Computed values

Sr6RhCu5As6 (11-22) (space group P-62m, no. 189)
functional: r²SCAN
remark: on the RhCu2As3 side of (11−22), C next to Rh and Sr, H to Rh
r2SCAN E_act for surface dissociation of CH4 (gas-phase initial state): 0.29 eV
r2SCAN E_act for CH4_ads dissociation: 0.48 eV
E_TS for CH4 dissociation in r2SCAN: 0.29 eV

LaTh2Sc (111) (space group P4/mmm, no. 123)
functional: r²SCAN
remark: on (111), C next to La, Sc and Th, H to Sc and Th
r2SCAN E_act for surface dissociation of CH4 (gas-phase initial state): 0.72 eV
r2SCAN E_act for CH4_ads dissociation: 0.85 eV
E_TS for CH4 dissociation in r2SCAN: 0.72 eV
r2SCAN dissociative adsorption energy of CH4 (adjacent fragments): -0.89 eV

Li2PtSi3 (space group P63/mmc), (10-10) surface
functional: r²SCAN
remark: on (10−10), C next to Li, H to Li and Si
r2SCAN E_act for surface dissociation of CH4 (gas-phase initial state): 1.67 eV
r2SCAN E_act for CH4_ads dissociation: 1.75 eV
E_TS for CH4 dissociation in r2SCAN: 1.67 eV

Y3Sc2Sn3 (0001) (space group P6_3/mcm, no. 193)
functional: r²SCAN
remark: on (0001), next to Sc
r2SCAN E_act for surface dissociation of CH4 (gas-phase initial state): 0.65 eV
r2SCAN E_act for CH4_ads dissociation: 0.98 eV
E_TS for CH4 dissociation in r2SCAN: 0.65 eV

La2Ru3Os (space group R-3m), (10-11) surface
functional: r²SCAN
remark: on (10−11), C next to La and Ru, H to Ru
r2SCAN E_act for surface dissociation of CH4 (gas-phase initial state): 0.42 eV
r2SCAN E_act for CH4_ads dissociation: 0.55 eV
E_TS for CH4 dissociation in r2SCAN: 0.42 eV

Mg8Rh3IrCu12 (02-21) (space group R-3m, no. 166)
functional: r²SCAN
remark: on (02−21), C next to Mg and Rh, H to Rh
r2SCAN E_act for surface dissociation of CH4 (gas-phase initial state): 1.01 eV
r2SCAN E_act for CH4_ads dissociation: 1.10 eV
E_TS for CH4 dissociation in r2SCAN: 1.01 eV

Ni6IrSb (111) (space group Fm-3m, no. 225)
functional: r²SCAN
remark: on the Ni3Ir side of (111), next to Ir
r2SCAN E_act for surface dissociation of CH4 (gas-phase initial state): 0.58 eV
E_TS for CH4 dissociation in r2SCAN: 0.58 eV

IrPd4Cu9Ga2 (041) (space group Cmmm, no. 65)
functional: r²SCAN
remark: on (041), next to Ir
r2SCAN E_act for surface dissociation of CH4 (gas-phase initial state): 0.45 eV
r2SCAN E_act for CH4_ads dissociation: 0.53 eV
E_TS for CH4 dissociation in r2SCAN: 0.45 eV

Hf3ZrTi5 (10-10) (space group P-62m, no. 189)
functional: r²SCAN
remark: on the HfTi2 side of (10−10), next to Ti
r2SCAN E_act for surface dissociation of CH4 (gas-phase initial state): 0.10 eV
r2SCAN E_act for CH4_ads dissociation: 0.25 eV
E_TS for CH4 dissociation in r2SCAN: 0.10 eV
r2SCAN dissociative adsorption energy of CH4 (adjacent fragments): -1.42 eV

YZr2 (10-11) (space group P6/mmm, no. 191)
functional: r²SCAN
remark: on (10−11), C next to Zr, H to Y and Zr
r2SCAN E_act for surface dissociation of CH4 (gas-phase initial state): 0.31 eV
r2SCAN E_act for CH4_ads dissociation: 0.52 eV
E_TS for CH4 dissociation in r2SCAN: 0.31 eV

HfNb3O6 (10-11) (space group R-3, no. 148)
functional: r²SCAN
remark: on (10−11), C next to Hf, H to O
r2SCAN E_act for surface dissociation of CH4 (gas-phase initial state): 0.76 eV
r2SCAN E_act for CH4_ads dissociation: 1.12 eV
E_TS for CH4 dissociation in r2SCAN: 0.76 eV
r2SCAN dissociative adsorption energy of CH4 (adjacent fragments): -0.04 eV

Na4Mg4RhBi3 (space group C2/m), (001) surface
functional: r²SCAN
remark: on (001), next to Rh
r2SCAN E_act for surface dissociation of CH4 (gas-phase initial state): 0.66 eV
r2SCAN E_act for CH4_ads dissociation: 0.76 eV
E_TS for CH4 dissociation in r2SCAN: 0.66 eV
r2SCAN dissociative adsorption energy of CH4 (adjacent fragments): -0.76 eV

Y2NiRu (space group Fm-3m), (110) surface
functional: r²SCAN
remark: on (110), C next to Ru and Y, H to Ru
r2SCAN E_act for surface dissociation of CH4 (gas-phase initial state): 0.28 eV
r2SCAN E_act for CH4_ads dissociation: 0.42 eV
E_TS for CH4 dissociation in r2SCAN: 0.28 eV

SrO (11-222) (space group P-3m1, no. 164)
functional: r²SCAN
remark: on (1 1 −2 22), C next to Sr, H to O and Sr
r2SCAN E_act for surface dissociation of CH4 (gas-phase initial state): 0.32 eV
r2SCAN E_act for CH4_ads dissociation: 0.53 eV
E_TS for CH4 dissociation in r2SCAN: 0.32 eV